DFT results

Formula, System, Theory, Remark, Result
In in place of Si at the interface of β-Si3N4 on Si(111), 1.95×10¹⁴ per cm², DFT (r2SCAN), energies inside the insulator are largely the cost of charging the slab; an idealized interface; this method failed its lab check, "relative energy when substituting for Si in the bulk-like region of Si (main interface site = 0) 0.84 eV; substitutional dopant energy in the sixth silicon atomic layer from the interface, referenced to the primary interface site 0.73 eV; site energy when replacing a host atom in the third silicon atomic layer, with the main interface site taken as zero 0.29 eV; site energy when replacing a host atom in the second silicon atomic layer, with the main interface site taken as zero 0.75 eV; site energy w.r.t. the main interface site (substitutional, 1st Si atomic layer) 0.00 eV; relative energy of a dopant substituting for Si in bulk beta-Si3N4 (main interface site = 0) 4.84 eV"
"Si (001) covered by epitaxial SrTiO3, with 0 added O atoms", -, r2SCAN with HSE06 band edges, this method failed its lab check, VBM of Si relative to SrTiO3 2.10 eV; internal photoemission barrier 1.24 eV
orthorhombic Si2CN4 (100) on a cubic RuSi (100) substrate, -, r2SCAN+rVV10, -, work of separation per unit area 1.61 J/m2; shortest interfacial contact distance 1.83 Å; interface dipole potential step ΔV 0.45 eV
B2 TbMg (100) on a stannite Cu2CdGeTe4 (001) substrate, -, r2SCAN+rVV10, -, shortest interfacial contact distance 2.73 Å; interface dipole potential step ΔV -1.85 eV